Relaxed structures from a DFT study of Co substituting for Al at the Σ5 (310)[001] symmetric tilt grain boundary in CsCl-type RhAl

They can include metastable forms and reference structures, such as a clean host or a free molecule. Learned potentials proposed many of the starting structures, and made any amorphous part.

A periodic cell (Al77CoRh78, net moment 2.3 μB), relaxed in r2SCAN with the first 24 atoms held:
156
Lattice="8.9356 0 0 0 9.419 0 0 0 25.4271" pbc="T T T"
Rh 0 4.357 0
Rh 2.979 4.357 0
Rh 5.957 4.357 0
Al 1.489 8.92 0
Al 4.468 8.92 0
Al 7.446 8.92 0
Rh 0 1.324 1.293
Rh 2.979 1.324 1.293
Rh 5.957 1.324 1.293
Al 1.489 6.071 1.302
Al 4.468 6.071 1.302
Al 7.446 6.071 1.302
Al 1.489 3.238 1.938
Al 4.468 3.238 1.938
Al 7.446 3.238 1.938
Al 1.489 3.238 23.49
Al 4.468 3.238 23.49
Al 7.446 3.238 23.49
Rh 0 1.324 24.134
Rh 2.979 1.324 24.134
Rh 5.957 1.324 24.134
Al 1.489 6.071 24.125
Al 4.468 6.071 24.125
Al 7.446 6.071 24.125
Rh 0 7.961 2.08
Rh 2.979 7.961 2.079
Rh 5.957 7.962 2.08
Al 1.489 0.447 3.06
Al 4.468 0.446 3.06
Al 7.446 0.447 3.06
Rh 2.978 5.102 3.059
Rh 5.957 5.102 3.062
Rh 8.935 5.103 3.059
Rh -0.001 2.351 4.023
Rh 2.978 2.351 4.023
Rh 5.957 2.351 4.026
Al 1.489 7.057 3.973
Al 4.469 7.057 3.974
Al 7.444 7.056 3.974
Al 1.488 4.201 4.954
Al 4.466 4.202 4.958
Al 7.446 4.202 4.958
Rh 2.978 8.933 4.957
Rh 5.956 8.934 4.96
Rh 8.934 8.933 4.957
Al 1.488 1.416 5.882
Al 4.466 1.416 5.881
Al 7.446 1.416 5.881
Rh 2.978 6.109 5.861
Rh 5.956 6.108 5.869
Rh 8.934 6.109 5.861
Al 1.488 7.998 6.842
Al 4.465 7.995 6.846
Al 7.447 7.995 6.846
Rh 0.001 3.298 6.857
Rh 2.975 3.298 6.857
Rh 5.956 3.3 6.865
Rh 2.977 0.479 7.759
Rh 5.956 0.478 7.764
Rh 8.934 0.479 7.76
Al 1.488 5.207 7.767
Al 4.461 5.201 7.784
Al 7.45 5.201 7.784
Rh 0.001 7.062 8.692
Rh 2.974 7.062 8.692
Rh 5.955 7.059 8.698
Al 1.487 2.363 8.792
Al 4.463 2.355 8.755
Al 7.448 2.355 8.756
Rh 0.009 4.305 9.646
Rh 2.966 4.305 9.646
Rh 5.955 4.299 9.676
Al 1.487 8.954 9.659
Al 4.465 8.964 9.664
Al 7.444 8.964 9.664
Rh 2.992 1.419 10.63
Rh 8.917 1.419 10.631
Rh 5.955 1.456 10.652
Al 1.488 6.109 10.801
Al 4.462 6.165 10.762
Al 7.449 6.164 10.762
Al 4.411 3.356 11.41
Al 7.498 3.355 11.41
Rh 0.002 8.068 11.425
Rh 2.971 8.068 11.425
Rh 5.955 8.082 11.426
Co 1.488 3.259 11.576
Al 1.489 0.544 12.684
Al 4.463 0.499 12.702
Al 7.452 0.499 12.702
Rh 3.004 5.147 12.739
Rh 5.957 5.067 12.71
Rh 8.91 5.147 12.739
Al 1.491 3.366 13.943
Al 4.468 3.365 14.008
Al 7.45 3.365 14.008
Rh 0.002 8.099 13.991
Rh 2.982 8.099 13.991
Rh 5.96 8.099 13.998
Al 1.491 6.184 14.656
Al 4.47 6.185 14.656
Al 7.448 6.185 14.656
Rh 0.001 1.459 14.775
Rh 2.982 1.459 14.775
Rh 5.959 1.462 14.777
Rh 0.009 4.306 15.762
Rh 2.972 4.306 15.761
Rh 5.959 4.315 15.765
Al 1.491 8.976 15.756
Al 4.468 8.976 15.761
Al 7.45 8.976 15.761
Al 1.491 2.361 16.663
Al 4.468 2.36 16.672
Al 7.45 2.36 16.672
Rh 0.003 7.069 16.729
Rh 2.979 7.069 16.729
Rh 5.959 7.069 16.728
Rh 0.003 0.485 17.663
Rh 2.978 0.485 17.663
Rh 5.958 0.486 17.66
Al 1.49 5.215 17.656
Al 4.466 5.215 17.653
Al 7.451 5.215 17.653
Rh 0.002 3.306 18.564
Rh 2.979 3.306 18.564
Rh 5.958 3.308 18.564
Al 1.49 8.002 18.584
Al 4.469 8.002 18.582
Al 7.447 8.002 18.582
Al 1.49 1.421 19.547
Al 4.469 1.422 19.546
Al 7.447 1.421 19.546
Rh 0.001 6.115 19.564
Rh 2.979 6.115 19.564
Rh 5.958 6.116 19.562
Al 1.49 4.206 20.473
Al 4.468 4.206 20.472
Al 7.447 4.206 20.472
Rh 0.001 8.937 20.468
Rh 2.979 8.937 20.468
Rh 5.958 8.938 20.467
Rh 0 2.354 21.401
Rh 2.979 2.354 21.401
Rh 5.957 2.355 21.401
Al 1.49 7.06 21.456
Al 4.468 7.06 21.455
Al 7.446 7.06 21.455
Al 1.489 0.45 22.367
Al 4.468 0.45 22.367
Al 7.446 0.45 22.367
Rh 0 5.105 22.367
Rh 2.979 5.106 22.367
Rh 5.957 5.106 22.366
Rh -0.001 7.963 23.348
Rh 2.978 7.963 23.348
Rh 5.956 7.963 23.347

A periodic cell (Al77CoRh78, net moment 2.4 μB), relaxed in r2SCAN with the first 24 atoms held:
156
Lattice="8.9356 0 0 0 9.419 0 0 0 25.4271" pbc="T T T"
Rh 0 4.357 0
Rh 2.979 4.357 0
Rh 5.957 4.357 0
Al 1.489 8.92 0
Al 4.468 8.92 0
Al 7.446 8.92 0
Rh 0 1.324 1.293
Rh 2.979 1.324 1.293
Rh 5.957 1.324 1.293
Al 1.489 6.071 1.302
Al 4.468 6.071 1.302
Al 7.446 6.071 1.302
Al 1.489 3.238 1.938
Al 4.468 3.238 1.938
Al 7.446 3.238 1.938
Al 1.489 3.238 23.49
Al 4.468 3.238 23.49
Al 7.446 3.238 23.49
Rh 0 1.324 24.134
Rh 2.979 1.324 24.134
Rh 5.957 1.324 24.134
Al 1.489 6.071 24.125
Al 4.468 6.071 24.125
Al 7.446 6.071 24.125
Rh 0 7.962 2.079
Rh 2.978 7.962 2.079
Rh 5.957 7.962 2.078
Al 1.489 0.447 3.058
Al 4.468 0.447 3.058
Al 7.446 0.447 3.058
Rh -0.001 5.104 3.059
Rh 2.978 5.104 3.058
Rh 5.957 5.104 3.059
Rh 0 2.353 4.024
Rh 2.978 2.353 4.023
Rh 5.957 2.353 4.024
Al 1.489 7.059 3.971
Al 4.468 7.059 3.971
Al 7.445 7.059 3.971
Al 1.489 4.205 4.951
Al 4.467 4.205 4.952
Al 7.446 4.205 4.952
Rh 2.978 8.935 4.956
Rh 5.956 8.935 4.956
Rh 8.935 8.935 4.956
Al 1.488 1.417 5.878
Al 4.467 1.417 5.878
Al 7.445 1.417 5.878
Rh -0.001 6.112 5.861
Rh 2.978 6.111 5.861
Rh 5.956 6.111 5.863
Al 1.488 7.998 6.842
Al 4.466 7.996 6.842
Al 7.446 7.996 6.842
Rh -0.001 3.305 6.858
Rh 2.977 3.305 6.858
Rh 5.956 3.305 6.86
Rh 2.978 0.477 7.755
Rh 5.956 0.478 7.757
Rh 8.934 0.477 7.755
Al 1.488 5.211 7.771
Al 4.463 5.21 7.774
Al 7.449 5.21 7.774
Al 1.488 2.357 8.744
Al 4.471 2.359 8.745
Al 7.44 2.359 8.745
Rh 0.001 7.062 8.696
Rh 2.975 7.062 8.696
Rh 5.956 7.062 8.697
Rh 0.005 4.311 9.669
Rh 2.971 4.311 9.669
Rh 5.956 4.317 9.666
Al 1.488 8.969 9.669
Al 4.47 8.959 9.657
Al 7.441 8.959 9.657
Rh 3.002 1.439 10.599
Rh 8.909 1.439 10.598
Rh 5.955 1.454 10.639
Al 1.488 6.176 10.794
Al 4.455 6.186 10.789
Al 7.457 6.186 10.789
Al 1.488 3.282 11.428
Al 4.464 3.341 11.412
Al 7.447 3.341 11.412
Rh 2.976 8.104 11.435
Rh 5.955 8.098 11.429
Rh 8.935 8.104 11.434
Al 4.426 0.508 12.715
Al 7.489 0.508 12.715
Co 1.488 0.722 12.713
Rh 0.002 5.044 12.716
Rh 2.975 5.044 12.716
Rh 5.957 5.062 12.716
Al 1.491 3.28 14.002
Al 4.468 3.34 14.018
Al 7.45 3.34 14.018
Rh 0.004 8.101 13.992
Rh 2.981 8.1 13.992
Rh 5.96 8.096 13.997
Al 1.491 6.175 14.638
Al 4.458 6.185 14.642
Al 7.46 6.185 14.642
Rh 3.006 1.437 14.83
Rh 8.913 1.437 14.831
Rh 5.96 1.452 14.79
Rh 0.008 4.309 15.76
Rh 2.974 4.308 15.761
Rh 5.959 4.315 15.763
Al 1.492 8.966 15.758
Al 4.474 8.956 15.77
Al 7.445 8.956 15.77
Al 1.491 2.355 16.684
Al 4.474 2.358 16.684
Al 7.443 2.358 16.684
Rh 0.004 7.061 16.733
Rh 2.978 7.061 16.733
Rh 5.959 7.061 16.731
Rh 0.001 0.476 17.672
Rh 2.98 0.476 17.672
Rh 5.958 0.477 17.671
Al 1.49 5.209 17.658
Al 4.466 5.209 17.655
Al 7.451 5.209 17.655
Rh 0.002 3.304 18.57
Rh 2.979 3.304 18.57
Rh 5.958 3.304 18.568
Al 1.49 7.997 18.586
Al 4.468 7.995 18.586
Al 7.448 7.995 18.586
Al 1.49 1.416 19.551
Al 4.469 1.417 19.551
Al 7.447 1.417 19.551
Rh 0.001 6.111 19.568
Rh 2.979 6.111 19.568
Rh 5.957 6.111 19.565
Al 1.49 4.204 20.477
Al 4.468 4.204 20.476
Al 7.447 4.204 20.476
Rh 0 8.934 20.472
Rh 2.979 8.934 20.472
Rh 5.958 8.933 20.471
Rh 0 2.352 21.404
Rh 2.979 2.352 21.404
Rh 5.957 2.352 21.404
Al 1.49 7.058 21.457
Al 4.468 7.058 21.456
Al 7.446 7.058 21.456
Al 1.49 0.448 22.369
Al 4.468 0.448 22.369
Al 7.446 0.448 22.369
Rh 0 5.103 22.369
Rh 2.979 5.104 22.369
Rh 5.957 5.104 22.369
Rh -0.001 7.962 23.349
Rh 2.978 7.962 23.349
Rh 5.957 7.962 23.349

A periodic cell (Al77CoRh78, net moment 2.6 μB), relaxed in r2SCAN with the first 24 atoms held:
156
Lattice="8.9356 0 0 0 9.419 0 0 0 25.4271" pbc="T T T"
Rh 0 4.357 0
Rh 2.979 4.357 0
Rh 5.957 4.357 0
Al 1.489 8.92 0
Al 4.468 8.92 0
Al 7.446 8.92 0
Rh 0 1.324 1.293
Rh 2.979 1.324 1.293
Rh 5.957 1.324 1.293
Al 1.489 6.071 1.302
Al 4.468 6.071 1.302
Al 7.446 6.071 1.302
Al 1.489 3.238 1.938
Al 4.468 3.238 1.938
Al 7.446 3.238 1.938
Al 1.489 3.238 23.49
Al 4.468 3.238 23.49
Al 7.446 3.238 23.49
Rh 0 1.324 24.134
Rh 2.979 1.324 24.134
Rh 5.957 1.324 24.134
Al 1.489 6.071 24.125
Al 4.468 6.071 24.125
Al 7.446 6.071 24.125
Rh 0 7.964 2.076
Rh 2.979 7.964 2.076
Rh 5.957 7.964 2.078
Al 4.468 0.45 3.06
Al 7.445 0.45 3.06
Al 1.489 0.45 3.059
Rh -0.001 5.107 3.056
Rh 2.978 5.107 3.056
Rh 5.957 5.107 3.058
Rh -0.001 2.357 4.019
Rh 2.978 2.357 4.019
Rh 5.957 2.358 4.022
Al 1.489 7.065 3.969
Al 4.467 7.066 3.97
Al 7.446 7.066 3.97
Al 1.488 4.211 4.95
Al 4.467 4.211 4.95
Al 7.446 4.211 4.95
Rh -0.001 8.941 4.956
Rh 2.978 8.941 4.957
Rh 5.956 8.941 4.961
Al 1.488 1.427 5.875
Al 4.467 1.426 5.876
Al 7.445 1.426 5.876
Rh 0 6.12 5.854
Rh 2.977 6.12 5.854
Rh 5.956 6.121 5.858
Rh 2.978 3.313 6.846
Rh 8.934 3.313 6.845
Al 1.488 8.006 6.846
Rh 5.956 3.315 6.855
Al 4.463 8.005 6.85
Al 7.449 8.005 6.85
Rh 2.978 0.497 7.757
Rh 5.956 0.496 7.762
Rh 8.934 0.496 7.757
Al 1.488 5.229 7.772
Al 4.467 5.226 7.764
Al 7.444 5.226 7.764
Al 1.488 2.369 8.744
Al 4.464 2.375 8.748
Al 7.447 2.375 8.748
Rh 2.98 7.077 8.697
Rh 5.955 7.075 8.697
Rh 8.931 7.077 8.697
Rh 2.985 4.314 9.632
Rh 8.926 4.314 9.633
Al 1.487 8.979 9.646
Rh 5.956 4.329 9.661
Al 4.466 8.985 9.659
Al 7.444 8.985 9.659
Rh 2.977 1.475 10.643
Rh 5.954 1.468 10.643
Rh 8.933 1.474 10.642
Co 1.488 6.159 10.806
Al 4.439 6.183 10.79
Al 7.473 6.183 10.789
Al 1.487 3.391 11.396
Al 4.459 3.368 11.409
Al 7.452 3.368 11.409
Rh 0.005 8.129 11.418
Rh 2.969 8.129 11.417
Rh 5.955 8.093 11.418
Al 1.489 0.506 12.715
Al 4.464 0.488 12.705
Al 7.45 0.488 12.705
Rh 5.957 5.065 12.726
Rh 0.003 5.044 12.776
Rh 2.975 5.044 12.775
Al 1.491 3.32 14.017
Al 4.469 3.331 14.014
Al 7.448 3.332 14.015
Rh 0.002 8.068 13.998
Rh 2.98 8.067 13.997
Rh 5.959 8.071 14.002
Al 1.49 6.162 14.666
Al 4.47 6.161 14.665
Al 7.447 6.161 14.665
Rh 0 1.433 14.791
Rh 2.982 1.433 14.79
Rh 5.959 1.437 14.785
Rh 0.001 4.29 15.778
Rh 2.98 4.29 15.778
Rh 5.958 4.292 15.775
Al 1.491 8.949 15.763
Al 4.469 8.95 15.764
Al 7.448 8.95 15.764
Al 1.49 2.339 16.683
Al 4.47 2.339 16.681
Al 7.446 2.339 16.682
Rh 5.959 7.049 16.737
Rh 0.001 7.051 16.737
Rh 2.98 7.051 16.737
Rh 0.001 0.467 17.668
Rh 2.979 0.467 17.668
Rh 5.958 0.467 17.666
Al 1.49 5.199 17.664
Al 4.469 5.199 17.664
Al 7.447 5.199 17.664
Rh 0.001 3.293 18.57
Rh 2.98 3.293 18.57
Rh 5.958 3.292 18.571
Al 1.49 7.988 18.589
Al 4.469 7.988 18.589
Al 7.447 7.988 18.589
Al 1.49 1.409 19.552
Al 4.468 1.408 19.551
Al 7.447 1.408 19.551
Rh 0 6.103 19.57
Rh 2.979 6.103 19.57
Rh 5.957 6.103 19.57
Al 1.49 4.196 20.477
Al 4.468 4.196 20.478
Al 7.447 4.196 20.478
Rh 0.001 8.928 20.472
Rh 2.979 8.928 20.472
Rh 5.957 8.928 20.472
Rh 0 2.347 21.403
Rh 2.978 2.347 21.403
Rh 5.957 2.347 21.404
Al 1.489 7.053 21.459
Al 4.468 7.053 21.458
Al 7.446 7.054 21.458
Al 1.489 0.445 22.37
Al 4.468 0.445 22.37
Al 7.446 0.445 22.37
Rh 0 5.101 22.37
Rh 2.979 5.1 22.37
Rh 5.957 5.101 22.37
Rh -0.001 7.961 23.349
Rh 2.978 7.961 23.349
Rh 5.957 7.961 23.349

A periodic cell (Al77CoRh78, net moment 2.8 μB), relaxed in r2SCAN with the first 24 atoms held:
156
Lattice="8.9356 0 0 0 9.419 0 0 0 25.4271" pbc="T T T"
Rh 0 4.357 0
Rh 2.979 4.357 0
Rh 5.957 4.357 0
Al 1.489 8.92 0
Al 4.468 8.92 0
Al 7.446 8.92 0
Rh 0 1.324 1.293
Rh 2.979 1.324 1.293
Rh 5.957 1.324 1.293
Al 1.489 6.071 1.302
Al 4.468 6.071 1.302
Al 7.446 6.071 1.302
Al 1.489 3.238 1.938
Al 4.468 3.238 1.938
Al 7.446 3.238 1.938
Al 1.489 3.238 23.49
Al 4.468 3.238 23.49
Al 7.446 3.238 23.49
Rh 0 1.324 24.134
Rh 2.979 1.324 24.134
Rh 5.957 1.324 24.134
Al 1.489 6.071 24.125
Al 4.468 6.071 24.125
Al 7.446 6.071 24.125
Rh -0.001 7.963 2.074
Rh 2.979 7.963 2.074
Rh 5.957 7.963 2.077
Al 1.489 0.447 3.058
Al 4.468 0.449 3.06
Al 7.446 0.449 3.059
Rh 2.978 5.104 3.055
Rh 5.957 5.105 3.058
Rh 8.935 5.104 3.055
Rh 0 2.355 4.021
Rh 2.977 2.355 4.021
Rh 5.956 2.354 4.025
Al 1.489 7.063 3.969
Al 4.467 7.062 3.969
Al 7.447 7.061 3.969
Rh -0.001 8.936 4.949
Rh 2.977 8.936 4.949
Al 1.488 4.208 4.951
Al 4.467 4.207 4.953
Al 7.446 4.207 4.953
Rh 5.956 8.937 4.955
Al 1.488 1.42 5.876
Al 4.465 1.42 5.88
Al 7.447 1.42 5.879
Rh 0 6.117 5.853
Rh 2.977 6.117 5.853
Rh 5.956 6.116 5.858
Al 4.465 8.001 6.841
Al 7.448 8 6.841
Rh 0 3.313 6.854
Rh 2.976 3.313 6.854
Rh 5.956 3.311 6.86
Al 1.488 8.006 6.856
Rh 2.988 0.49 7.742
Rh 8.924 0.49 7.742
Rh 5.956 0.483 7.758
Al 1.488 5.216 7.766
Al 4.463 5.219 7.768
Al 7.449 5.219 7.768
Al 4.463 2.356 8.745
Al 7.448 2.356 8.745
Rh 2.985 7.055 8.695
Rh 5.955 7.064 8.693
Rh 8.927 7.055 8.696
Al 1.487 2.336 8.752
Co 1.488 8.988 9.639
Rh 0 4.306 9.658
Rh 2.975 4.307 9.658
Rh 5.956 4.311 9.661
Al 4.454 8.97 9.652
Al 7.457 8.97 9.651
Rh 5.955 1.447 10.632
Rh 2.985 1.453 10.653
Rh 8.924 1.453 10.654
Al 1.488 6.185 10.765
Al 4.463 6.176 10.779
Al 7.449 6.176 10.779
Al 1.488 3.345 11.41
Al 4.46 3.338 11.409
Al 7.45 3.338 11.409
Rh 2.977 8.093 11.424
Rh 5.955 8.091 11.418
Rh 8.934 8.094 11.425
Al 1.49 0.496 12.707
Al 4.466 0.493 12.71
Al 7.448 0.493 12.711
Rh 5.957 5.044 12.714
Rh -0.001 5.057 12.72
Rh 2.978 5.057 12.72
Al 1.491 3.34 14.016
Al 4.467 3.338 14.015
Al 7.451 3.338 14.015
Rh 2.987 8.077 13.999
Rh 5.959 8.08 14
Rh 8.932 8.077 14
Al 1.49 6.17 14.654
Al 4.47 6.167 14.654
Al 7.447 6.167 14.653
Rh 0.002 1.444 14.791
Rh 2.981 1.444 14.791
Rh 5.96 1.444 14.787
Rh 0.002 4.303 15.772
Rh 2.98 4.303 15.772
Rh 5.958 4.302 15.77
Al 1.491 8.957 15.764
Al 4.47 8.958 15.766
Al 7.448 8.959 15.767
Al 1.491 2.348 16.681
Al 4.469 2.348 16.681
Al 7.448 2.348 16.681
Rh 0.003 7.057 16.735
Rh 2.98 7.057 16.735
Rh 5.959 7.056 16.734
Rh 0.002 0.473 17.667
Rh 2.98 0.473 17.667
Rh 5.958 0.474 17.666
Al 1.491 5.206 17.663
Al 4.469 5.206 17.663
Al 7.447 5.206 17.662
Rh 0.001 3.298 18.57
Rh 2.98 3.298 18.571
Rh 5.958 3.298 18.57
Al 1.49 7.992 18.588
Al 4.469 7.993 18.587
Al 7.448 7.993 18.587
Al 1.49 1.413 19.551
Al 4.468 1.413 19.551
Al 7.447 1.413 19.551
Rh 0 6.107 19.569
Rh 2.979 6.108 19.569
Rh 5.957 6.108 19.568
Al 1.49 4.2 20.477
Al 4.468 4.2 20.477
Al 7.447 4.2 20.477
Rh 0.001 8.931 20.471
Rh 2.979 8.931 20.471
Rh 5.958 8.931 20.471
Rh 0 2.349 21.404
Rh 2.978 2.349 21.404
Rh 5.957 2.349 21.404
Al 1.49 7.056 21.458
Al 4.468 7.056 21.457
Al 7.447 7.056 21.457
Al 1.49 0.447 22.37
Al 4.468 0.447 22.37
Al 7.446 0.447 22.37
Rh 0 5.102 22.37
Rh 2.979 5.102 22.37
Rh 5.957 5.103 22.369
Rh -0.001 7.961 23.348
Rh 2.978 7.961 23.348
Rh 5.957 7.962 23.348

A slab (Al77CoRh78, net moment 2.3 μB), relaxed in r2SCAN with the first 24 atoms held:
156
Lattice="8.9356 0 0 0 9.419 0 0 0 38.47" pbc="T T F"
Al 1.491 3.22 15.878
Al 4.47 3.22 15.878
Al 7.448 3.22 15.878
Rh 0.002 1.298 16.538
Rh 2.98 1.298 16.538
Rh 5.959 1.298 16.538
Al 1.491 6.065 16.52
Al 4.47 6.065 16.52
Al 7.448 6.065 16.52
Rh 0.002 4.334 17.822
Rh 2.98 4.334 17.822
Rh 5.959 4.334 17.822
Al 1.491 8.882 17.813
Al 4.47 8.882 17.813
Al 7.448 8.882 17.813
Rh 0.002 1.294 19.109
Rh 2.98 1.294 19.109
Rh 5.959 1.294 19.109
Al 1.491 6.041 19.126
Al 4.47 6.041 19.126
Al 7.448 6.041 19.126
Al 1.491 3.213 19.758
Al 4.47 3.213 19.758
Al 7.448 3.213 19.758
Al 1.492 3.184 6.507
Al 4.47 3.184 6.507
Al 7.449 3.184 6.507
Rh 0.002 1.374 7.342
Rh 2.98 1.374 7.342
Rh 5.959 1.374 7.342
Al 1.491 8.889 8.114
Al 4.469 8.889 8.114
Al 7.448 8.889 8.114
Rh 0.003 4.237 8.2
Rh 2.981 4.237 8.2
Rh 5.96 4.237 8.2
Al 1.491 2.373 9.122
Al 4.47 2.373 9.122
Al 7.448 2.373 9.122
Rh 0.001 7.109 9.134
Rh 2.979 7.109 9.134
Rh 5.958 7.109 9.134
Al 1.491 5.227 9.983
Al 4.47 5.227 9.983
Al 7.448 5.227 9.983
Rh 0.001 0.483 10.089
Rh 2.98 0.483 10.089
Rh 5.958 0.483 10.089
Al 1.491 7.981 10.946
Al 4.469 7.981 10.946
Al 7.448 7.981 10.946
Rh 0.002 3.31 11.01
Rh 2.981 3.31 11.01
Rh 5.959 3.31 11.01
Al 1.491 1.412 11.94
Al 4.469 1.412 11.94
Al 7.448 1.412 11.94
Rh 0.002 6.096 11.978
Rh 2.98 6.096 11.978
Rh 5.959 6.096 11.978
Al 1.491 4.203 12.873
Al 4.469 4.203 12.873
Al 7.448 4.203 12.873
Rh 0.001 8.922 12.862
Rh 2.98 8.922 12.862
Rh 5.958 8.922 12.862
Rh 0.001 2.344 13.82
Rh 2.98 2.344 13.82
Rh 5.958 2.344 13.82
Al 1.491 7.048 13.834
Al 4.469 7.047 13.834
Al 7.448 7.047 13.834
Al 1.491 0.436 14.751
Al 4.469 0.436 14.751
Al 7.448 0.436 14.751
Rh 0.002 5.09 14.783
Rh 2.98 5.09 14.783
Rh 5.959 5.09 14.783
Rh 0.002 7.951 15.736
Rh 2.981 7.951 15.736
Rh 5.959 7.951 15.736
Rh 0.001 7.934 19.903
Rh 2.98 7.934 19.903
Rh 5.958 7.935 19.902
Al 1.491 0.421 20.874
Al 4.469 0.421 20.874
Al 7.448 0.421 20.874
Rh 0.001 5.08 20.885
Rh 2.98 5.08 20.885
Rh 5.959 5.079 20.887
Rh 0.001 2.324 21.835
Rh 2.98 2.324 21.835
Rh 5.959 2.324 21.837
Al 1.491 7.028 21.796
Al 4.471 7.027 21.797
Al 7.447 7.027 21.797
Al 1.491 4.176 22.772
Al 4.469 4.176 22.773
Al 7.449 4.176 22.773
Rh 0.001 8.909 22.777
Rh 2.981 8.909 22.777
Rh 5.959 8.91 22.78
Al 1.491 1.391 23.69
Al 4.468 1.392 23.689
Al 7.449 1.392 23.689
Rh 0.002 6.085 23.698
Rh 2.981 6.085 23.698
Rh 5.959 6.083 23.703
Al 1.491 7.98 24.647
Al 4.47 7.977 24.649
Al 7.448 7.977 24.649
Rh 0.003 3.263 24.657
Rh 2.98 3.263 24.656
Rh 5.959 3.265 24.661
Rh 0 0.46 25.583
Rh 2.982 0.46 25.583
Rh 5.959 0.462 25.59
Al 4.461 5.147 25.613
Al 7.457 5.147 25.613
Al 1.491 5.15 25.605
Rh 5.959 7.048 26.517
Rh 0.004 7.053 26.515
Rh 2.978 7.053 26.515
Al 1.491 2.336 26.583
Al 4.468 2.337 26.57
Al 7.45 2.337 26.57
Rh 0.007 4.201 27.457
Rh 2.976 4.201 27.457
Rh 5.959 4.204 27.46
Al 1.491 8.97 27.473
Al 4.471 8.969 27.473
Al 7.447 8.969 27.474
Al 1.491 6.089 28.404
Al 4.463 6.104 28.414
Al 7.454 6.104 28.414
Rh 3 1.426 28.472
Rh 8.919 1.426 28.472
Rh 5.96 1.454 28.506
Rh 0.007 8.028 29.271
Rh 2.975 8.028 29.27
Rh 5.959 8.017 29.269
Al 4.435 3.333 29.466
Al 7.483 3.333 29.467
Co 1.492 3.235 29.58
Rh 0.012 5.245 30.195
Rh 2.97 5.245 30.194
Rh 5.958 5.218 30.197
Al 4.469 0.42 30.322
Al 7.449 0.42 30.322
Al 1.492 0.507 30.338
Al 1.491 7.006 31.19
Al 4.457 6.967 31.204
Al 7.461 6.967 31.204
Rh 0.004 8.8 31.967
Rh 2.978 8.8 31.967
Rh 5.959 8.771 31.964
